First-principles data

r2SCAN gives orthorhombic Pd5AgAs2 (Immm) a calculated density of 9.89 g/cc.

r2SCAN gives cubic Sr2IrPtZn6 (Fm-3m) a calculated density of 7.10 g/cc.

r²SCAN+rVV10 gives monoclinic AlCrTe4 (P2/m) a calculated density of 6.02 g/cc.

r2SCAN predicts that orthorhombic LaSi3 (Cmcm) has a calculated density of 4.31 g/cc.

r²SCAN+rVV10 gives orthorhombic CsAlBr4 (Pnma) (remark: elastically unstable) a calculated density of 3.64 g/cc.

r2SCAN predicts that tetragonal SeO2 (P4_12_12) has a calculated density of 4.18 g/cc. In the lab, SeO2 (downeyite, P42/mbc) shows a density of 4.161 g/cm³ (X-ray).

r2SCAN gives hexagonal La3RhSn3Ge2 (P-62m) a calculated density of 7.49 g/cc.

r2SCAN gives alpha-HC(NH2)2SnI3 (Amm2) a calculated density of 3.51 g/cc.